Simulation summary

Formula; Symmetry; Method; Remark; ΔE_f [eV atom⁻¹]; expt.
ordered In0.5Ga0.5AlO3; No. 146; PBEsol+D3(BJ); -; -2.45; -
ordered YTa0.5Nb0.5O4; No. 5; r2SCAN; -; -3.56; -
TiSn3S4Te4; No. 160; r2SCAN; doubtful: it includes the strain energy of another functional's geometry; -0.46; -
Mg3CuCl8 (magnesium copper chloride); No. 10; PBE+D3(BJ); -; -1.61; -
Tl3Al3Se5Te; No. 8; revPBE+D3(BJ); doubtful: it includes the strain energy of another functional's geometry; -0.36; -
W2S5O; I4/mmm; PBEsol; -; -0.35; -
ordered Co2Hf0.5Zr0.5Si1.5Ge0.5; No. 38; PBE; -; -0.70; -
Si8CGe7; No. 38; r2SCAN; -; 0.11; -
LaFeSi; P4/nmm; r2SCAN; -; -0.43; -
ordered SnS0.6Se1.4; No. 8; PET-OMAD-S+D3(BJ) (machine-learned potential); -; -0.43; -
ordered Cd0.25Mg0.5Zn0.25S0.75Se0.25; No. 8; WC; -; -1.09; -
Ta5Sb3As; No. 8; revPBE; doubtful: it includes the strain energy of another functional's geometry; -0.14; -
TaNbN2; P-3m1; PBE; doubtful: it includes the strain energy of another functional's geometry; -1.07; -
CuPt-ordered In0.5Ga0.5Sb; No. 160; PBE; -; -0.12; -
Na2TaNbS6; R3; LAK; doubtful: it includes the strain energy of another functional's geometry; -1.16; -
ordered Mg0.5Zn0.5SnO3; No. 146; PBE+D3(BJ); doubtful: it includes the strain energy of another functional's geometry; -1.89; -
Bi4AsTe4I; No. 12; LDA; doubtful: it includes the strain energy of another functional's geometry; -0.15; -
ordered LiTa0.5Nb0.5O3; No. 148; vdW-DF-C09; doubtful: it includes the strain energy of another functional's geometry; -2.87; -
MoW2O9 (molybdenum tungsten oxide); No. 164; PBEsol; -; -2.11; -
In4Ga4As4BiSb3; No. 160; r2SCAN+D3(BJ)-ATM; -; -0.26; -
InGa2Al2AsP4; Cm; r2SCAN; doubtful: it includes the strain energy of another functional's geometry; -0.55; -
Na4SeSO8; No. 22; PBEsol; -; -1.64; -
Tl2NiSnTe4; I-42m; PBEsol; -; -0.08; -
MgSiO3 ilmenite; -; PBE; -; -2.72; formation enthalpy = -1490 kJ/mol, or -3.0875 eV/atom (ilmenite, 298 K)